Calculated properties

## Y2MgCrO6 (P-1)
r2SCAN+U results
mean field temperature: 9.3 K
Curie Weiss temperature: 6.0 K
magnon bandwidth: 4.2 meV
fastest magnon speed: 0.76 km/s

## ordered Mn3Ge0.5Si0.5 (P4/mmm)
r2SCAN results
magnetisation: 0.26 T
spin polarisation at Fermi level: -70 %

## Na5TlS4 (P21/m)
r2SCAN results
electron mass (along b): 0.34 m_e
electron mass (at 14° from a): 0.41 m_e
electron mass (at 14° from the normal to the ab plane): 0.48 m_e

## SrNiAl9 (P6_3/mmc)
r2SCAN results
nearest neighbours (Ni–Al): 2.47 Å
nearest neighbours (Sr–Al): 3.35 Å

## Cs2KPu3O12 (R-3m)
r2SCAN+U results
energy above hull: 32 meV/atom
density: 6.13 g/cm³

## Ca2CoFeO6 (P-1)
r2SCAN+U results
electrons per atom (filled shells, Co 3d): 6.8
band centre from the Fermi level (filled shells, Co 3d): -5.28 eV
electrons per atom (filled shells, Fe 3d): 5.6
band centre from the Fermi level (filled shells, Fe 3d): -6.03 eV
electrons per atom (filled shells, O 2p): 5.1
band centre from the Fermi level (filled shells, O 2p): -2.84 eV

## TaNbPd6 (Pmm2)
r2SCAN results
mean interband ε2 from 800 to 2500 nm: 25

## Ca4PuS5 (I4/mmm)
r2SCAN results
states at the Fermi level per eV per atom of its element (Ca 3d): 0.056
states at the Fermi level per eV per atom of its element (Pu 6d): 0.24
states at the Fermi level per eV per atom of its element (Pu 5f): 1.11
states at the Fermi level per eV per atom of its element (S 3p): 0.011

## GaHfSbO6 (P4_2nm)
r2SCAN results
mean Bader charge (Ga): 2.06 e
mean Bader charge (Hf): 2.77 e
mean Bader charge (Sb): 3.10 e
mean Bader charge (O): -1.32 e

## Y6N3SeS2 (C2/m)
r2SCAN results
interband ε2 (0.5 eV): 1.2
interband ε2 (0.75 eV): 3.9
interband ε2 (1 eV): 10
interband ε2 (1.25 eV): 5.0
interband ε2 (1.5 eV): 9.7
interband ε2 (2 eV): 3.9

## Ti2CoRh (P4/mmm)
r2SCAN results
net magnetic moment: 0.40 μB/atom

## EuHf(BO3)2 (R-3)
r2SCAN results
net magnetic moment: 0.70 μB/atom